Simulation summary

PBEsol on HSE06 geometries gives Ta substituting for Hf in HfO₂ (space group Pca2₁) (charge 0, spin 1/2, about C1 symmetry, nucleus: Hf with 7 O at 2.04 to 2.26 Å, 3.38 Å from the atom with the most spin) (remark: the electron may be partly the host's own) a net spin on the atom (in its Voronoi cell) of 0.014 electrons.
hybrid DFT (HSE06) gives vanadium substituting for Si in 4H-CSi (4H polytype, charge -1, spin 1, on the quasi-cubic site of Si, about C3v symmetry, nucleus: V with 4 C at 2.02 to 2.06 Å, part of the defect and with the most spin) a net spin on the atom (in its Voronoi cell) of 1.876 electrons, a net s spin on the atom (in its PAW sphere) of 0.016 electrons, a net p spin on the atom (in its PAW sphere) of 0.007 electrons and a net d spin on the atom (in its PAW sphere) of 1.812 electrons.